Computed values

crystal; space group; case; functional; remark; specific surface energy [J/m2]; measured
tetragonal WSi2; I4/mmm; (101) surface, 14.8 Å film; DFT-LDA; doubtful: it includes the strain energy of another functional's geometry; 2.49; -
AlInO3; R3c; (11-20) slab, 7.7 Å thick layer; DFT (r2SCAN); -; 1.49; -
hcp Cu; P63/mmc; (10-11) slab, 7.9 Å thick layer; MEAM (force field); -; 1.28; Cu (Fm-3m): mean surface energy 1.725 J/m²
VWN2; Imm2; (100) slab, 5.7 Å thick layer; DFT (r2SCAN); doubtful: it includes the strain energy of another functional's geometry; 2.83; -
TiSnAs2Te2; Imm2; (100) slab, 5.5 Å thick layer; PET-OMAD-S (machine-learned potential); -; 0.41; -
CsCl-type NiAl; -; (110) slab, 18.2 Å thick layer; SevenNet-0 (machine-learned potential); -; 1.07; -
Zr4CoAu; I422; (100) slab, 13.3 Å thick layer; RPBE; doubtful: it includes the strain energy of another functional's geometry; 1.51; -
pyrite-type ZnSe2; Pa-3; (110) slab, 9.0 Å thick layer; DFT (PBE); -; 0.27; -
NiAs-type AlAs; -; (11-20) slab, 5.6 Å thick layer; PET-OMat-S (machine-learned potential); -; 0.61; -
NiAg; R-3m; (10-10) slab, 5.4 Å thick layer; DFT-LDA; doubtful: it includes the strain energy of another functional's geometry; 1.89; -
MoCo2B4; Immm; (001) slab, 6.2 Å thick layer; DFT (PBEsol); -; 2.72; -
Zr2TaC3; P-3m1; (10-10) surface, 8.4 Å film; DFT (r2SCAN); -; 3.48; -